{"compound": "LaRhTeO₆", "space_group": "P3̄1c", "system": "electron carriers", "method": "HSE06 + SOC", "thermopower S with 1e+18 carriers/cm³ at 900 K [uV/K]": -820, "thermopower S with 1e+19 carriers/cm³ at 900 K [uV/K]": -622, "thermopower S with 1e+20 carriers/cm³ at 900 K [uV/K]": -424, "thermopower S with 1e+21 carriers/cm³ at 900 K [uV/K]": -224}
{"compound": "AuSb₂S₂", "space_group": "P2₁/m", "system": "mobile holes (h⁺)", "method": "r²SCAN + SOC", "remark": "The undoped crystal's own electrons and holes change the coefficient by 10 μV/K or more up to 10²¹ per cm³ at 300 K, up to 10²¹ at 600 K and up to 10²¹ at 900 K, and the second set's often at heavier doping and lower temperature too. Those values hang on the overlap, and on giving electrons and holes the same relaxation time. r2SCAN can close a real gap. HSE06 gives these bands no gap", "thermopower S with 1e+18 carriers/cm³ at 900 K [uV/K]": 5, "thermopower S with 1e+19 carriers/cm³ at 900 K [uV/K]": 5, "thermopower S with 1e+20 carriers/cm³ at 900 K [uV/K]": 5, "thermopower S with 1e+21 carriers/cm³ at 900 K [uV/K]": 5}
{"compound": "InS", "space_group": "P6₃/mmc", "system": "mobile holes (h⁺)", "method": "HSE06 + SOC", "thermopower S with 1e+21 carriers/cm³ at 900 K [uV/K]": 74}
{"compound": "WNiP₂", "space_group": "P6₃/mmc", "system": "electron carriers", "method": "r²SCAN + SOC", "remark": "The undoped crystal's own electrons and holes change the coefficient by 10 μV/K or more up to 10²¹ per cm³ at 300 K, up to 10²¹ at 600 K and up to 10²¹ at 900 K, and the second set's often at heavier doping and lower temperature too. Those values hang on the overlap, and on giving electrons and holes the same relaxation time. r2SCAN can close a real gap. HSE06 gives these bands no gap", "thermopower S with 1e+18 carriers/cm³ at 900 K [uV/K]": -7}